Task: estimate the G0W0@r2SCAN result for Ba2MgCl6 (P21/c).
Answer: calculated difference between the direct and fundamental G0W0 band gaps without excitonic effects 0.00 eV

Task: estimate the G0W0@r2SCAN result for Li2BeSiO4 (Pc).
Answer: calculated difference between the direct and fundamental G0W0 band gaps without excitonic effects 0.29 eV

Q: What does G0W0@r2SCAN give for Mg2Ge3O8 (P63mc)?
A: The calculated difference between the direct and fundamental G0W0 band gaps without excitonic effects is 0.04 eV.

Q: What does G0W0@r2SCAN give for CaGe4O9 (C2)?
A: The calculated difference between the direct and fundamental G0W0 band gaps without excitonic effects is 0.00 eV.

Task: estimate the G0W0@r2SCAN result for monoclinic KS2O3 (Cc).
Answer: calculated difference between the direct and fundamental G0W0 band gaps without excitonic effects 0.03 eV

Task: estimate the G0W0@r2SCAN result for cubic ordered Hg0.25Cd0.75Se (P-43m).
Answer: calculated difference between the direct and fundamental G0W0 band gaps without excitonic effects 0.00 eV

Task: estimate the G0W0@r2SCAN result for orthorhombic YAlGeO5 (Pbam).
Answer: calculated difference between the direct and fundamental G0W0 band gaps without excitonic effects 0.05 eV

Task: estimate the G0W0@r2SCAN result for orthorhombic BaY2O4 (Pnma).
Answer: calculated difference between the direct and fundamental G0W0 band gaps without excitonic effects 0.00 eV

Task: estimate the G0W0@r2SCAN result for cubic Cs2GeCl6 (Fm-3m).
Answer: calculated difference between the direct and fundamental G0W0 band gaps without excitonic effects 0.00 eV

Q: What does G0W0@r2SCAN give for La2ZnO4 (Cmce)?
A: The calculated difference between the direct and fundamental G0W0 band gaps without excitonic effects is 0.00 eV.

Task: estimate the G0W0@r2SCAN result for rhombohedral Y6WO12 (R-3).
Answer: calculated difference between the direct and fundamental G0W0 band gaps without excitonic effects 0.06 eV

Task: estimate the G0W0@r2SCAN result for beta-Al2TiO5 (Cmcm).
Answer: calculated difference between the direct and fundamental G0W0 band gaps without excitonic effects 0.23 eV